Simulation summary

| crystal | space group | case | method | result |
|---|---|---|---|---|
| SnSeTe | P-3m1, #164 | biaxially strained by -1.5% in the (0001) plane | HSE06 | electronic density of states near the Fermi level (within about 0.2 eV) 0.345 states/eV per atom |
| In5N2PAs2 | R3m, #160 | - | LDA | electronic density of states near the Fermi level (within about 0.2 eV) 0.121 states/eV per atom |
| Ta2WSi6 | C222, #21 | - | PBEsol | electronic density of states near the Fermi level (within about 0.2 eV) 0.295 states/eV per atom; isotropic shear modulus μ (Hill approximation) 156.2 GPa; Young's modulus (Voigt–Reuss–Hill average) 374.7 GPa; polycrystalline Poisson's ratio ν (Hill average) 0.200; isotropic aggregate VP 6.640 km/s; isotropic aggregate VS 4.068 km/s |
| HfTiVN3 | P3m1, #156 | biaxially strained by -1.6% in the (0001) plane | HSE06 | electronic density of states near the Fermi level (within about 0.2 eV) 0.371 states/eV per atom; strain energy per atom 5.565 meV per atom; direction-averaged in-plane stress σip (positive for tension) -5.438 GPa |
| CoPdCu2In | P3m1 | on the lattice of CoPdAu2In | LDA | electronic density of states near the Fermi level (within about 0.2 eV) 1.487 states/eV per atom; spin polarization near EF -73.03 %; maximum local spin moment 1.827 μB |
| BiTe | Fm-3m, #225 | at the lattice parameters of InTe | BEEF-vdW | electronic density of states near the Fermi level (within about 0.2 eV) 0.777 states/eV per atom; mean Fermi velocity ⟨vF⟩ 12.00 10⁵ m/s |
| MnFeZn4 | P4/mmm, #123 | uniaxial strain ε = +1.6% along [100] | HSE06 | electronic density of states near the Fermi level (within about 0.2 eV) 0.256 states/eV per atom; spin polarization near EF -22.29 %; maximum local spin moment 4.218 μB |
| TaWMoRh | P4mm | - | vdW-DF3-opt2 | electronic density of states near the Fermi level (within about 0.2 eV) 0.923 states/eV per atom; mean Fermi velocity ⟨vF⟩ 3.431 10⁵ m/s |